{"formula": "GaAs", "sg": "F-43m", "case": "in compression along [110], other stresses relaxed", "xc": "r2SCAN meta-GGA", "remark": "past the first instability in r2SCAN", "distance between the Ga-As neighbours that the load stretches most (at 16% compressive strain) [Å]": 2.431, "distance between the Ga-As neighbours that the load stretches most (at 16.6% compressive strain) [Å]": 2.431, "distance between the Ga-As neighbours that the load stretches most (at 18% compressive strain) [Å]": 2.435}